Calculated properties

According to a mean-field microkinetic model on optB88-vdW//rev-vdW-DF2 (worse than guessing on published processes), thermal (non-plasma) ALD of Mo2N on the Mo/N-terminated β-Mo2N(001) surface, Mo(C6H6)2 first, then N2H4 (doses: 10 Pa for 2 s then 100 Pa for 10 s, with 5 s purges) (remark: this model missed its lab check; the model lacks some of a nitride's states, so a lack of growth may be false; the model has no sink for the precursor's carbon, so any that stays limits growth; saturation is unsure, as dense layers rebuild the surface; no growth of Mo2N, with solid C favoured; that may be false, as this functional puts deposition too far uphill; not yet steady) has a net Mo deposition per ALD cycle at 300 °C of 0.0069 atoms/nm² and a net N deposition per ALD cycle at 300 °C of 0.0069 atoms/nm².
According to HSE06, a Si dangling bond (backed by two Si and one O) with added F near the interface of Al-doped HfO2/SiO2 on Si(001) (0.6 Å into the Si from interface 1, the upper (001) face of Si against SiO2) (remark: one site in one model; the site was built around H, so may be tight; a lower structure may be missing; not checked against measurements) has a binding energy (positive = bound) relative to interstitial F located 6.6 Å into the Si, with the Fermi level at the Si valence band maximum of 2.70 eV, an energy released on capture of an interstitial F atom from 6.6 Å inside the Si with the Fermi level midway between the VBM and CBM of Si of 3.56 eV and an E_b (relative to F_i at 6.6 Å depth in Si, E_F = E_C of Si, positive if bound) of 3.51 eV.